Computed values

* ilmenite-type ZnSiO₃ (R-3), As-on-Si substitution (AsSi), 1/8 substitution: r²SCAN+D3(BJ) (remark: doubtful: it includes the strain energy of another functional's geometry) substitution energy 6.70 eV
* AgNCO (P2₁/m), Cl-on-O substitution (ClO), 1/8 substitution: r²SCAN+rVV10 substitution energy 0.28 eV
* Ru₂Al₃ (I4/mmm), Mo-on-Ru substitution (MoRu), 1/10 substitution: rVV10 (remark: doubtful: it includes the strain energy of another functional's geometry) substitution energy 1.74 eV
* Ti₂Mo₆CN₃ (C2), O-on-N substitution (ON) (next to 6 Mo), 1/9 substitution: HSE06 (remark: doubtful: it includes the strain energy of another functional's geometry) substitution energy -0.73 eV
* ZrMoSe₃Te (P3m1), Cl-on-Se substitution (ClSe) (site 2 of 3), 1/12 substitution: rVV10 substitution energy 0.21 eV
* Li2Ba2ZrS5 (C2/m), Pt substituting for Li, 1 in 6: SevenNet-l3i5 (machine-learned potential) substitution energy 1.91 eV
* NiAs-type CoSb (P6₃/mmc), Sn-on-Sb substitution (SnSb), 1/16 substitution: r2SCAN substitution energy 0.23 eV
* BaYIn₂ (P4/mmm), La-on-Ba substitution (LaBa), 1/8 substitution: PET-OMat-S (machine-learned potential) substitution energy 0.03 eV
* CdZn₇S₈ (Pm), Al-on-Zn substitution (AlZn) (site 4 of 7), 1/14 substitution: HSE06 (remark: doubtful: it includes the strain energy of another functional's geometry) substitution energy 1.40 eV
* MgAu₄Zn₂Al (R-3m), Pb-on-Al substitution (PbAl), 1/4 substitution: vdW-DF2 (remark: doubtful: it includes the strain energy of another functional's geometry) substitution energy 0.90 eV
* hexagonal LiO (P6₃/mmc), Pb-on-Li substitution (PbLi) (site 1 of 2), 1/36 substitution: PBEsol substitution energy 5.18 eV
* Hf3Ge2 (P4/mbm), Ta substituting for Hf (6-fold site), 1 in 18: r2SCAN substitution energy 0.72 eV
* SbN2F5 (Immm), C substituting for N, 1 in 8: r²SCAN+D3(BJ)-ATM (remark: doubtful: the cell isn't fully relaxed) substitution energy 4.53 eV
* CaPb₄S₅ (I4/m), Sb-on-Pb substitution (SbPb), 1/12 substitution: r²SCAN+SOC (remark: doubtful: it includes the strain energy of another functional's geometry) substitution energy 1.41 eV
* LaYAgZn (P4mm), Zr-on-Y substitution (ZrY), 1/8 substitution: PBEsol substitution energy 0.66 eV
* K2HfTaO6 (Fm-3m), Sr substituting for K, 1 in 8: PBEsol substitution energy -4.60 eV